Simulation summary

Compound  Space group  Case  Method  Remark  Result
monoclinic Lu2BiAsO8  C2  on the lattice of Lu2BiSbO8  DFT-PBEsol  -  lowest optical phonon at the zone centre (negative if imaginary) 89.74 cm⁻¹
tetragonal BaIn2AgZn  I4mm  on the lattice of BaMg2AgZn  DFT-PBEsol  without LO-TO splitting  top optical phonon 147 cm-1
rhombohedral RaSrO2  R-3m  -  DFT-PBEsol  -  highest zone-centre vibration of the computed cell 395.2 cm⁻¹
trigonal BeMn3Te4  P3m1  on the lattice of BeCd3Te4  DFT-PBEsol  -  lowest optical phonon at the zone centre (negative if imaginary) 30.54 cm⁻¹
RuPdP  F-43m  -  PBEsol+DMFT  -  largest lasting moment of a d shell in the paramagnet 0.083 μB; largest instantaneous moment of a d shell 1.477 μB; mass enhancement of the quasiparticles 1.138
tetragonal SrAg2P  I-4m2  -  DFT-PBEsol  -  elastic constant C44 -2.76 GPa; Drude plasma energy (mean over directions) 3.279 eV; Drude plasma energy (in the basal plane) 2.935 eV; Drude plasma energy (along c) 3.877 eV; resistivity times mean free path, ρλ (mean over directions) 18.75 10⁻¹⁶ Ω m²; resistivity times mean free path, ρλ (in the basal plane) 20.98 10⁻¹⁶ Ω m²
orthorhombic TiRuGa  Imma  on the lattice of ScRuGa  r2SCAN+SOC  -  density of states within about 0.2 eV of the Fermi level 1.138 states/eV per atom
rhombohedral HgIn4As4S  R3m  -  TASK  -  mean electron mass 0.04 m_e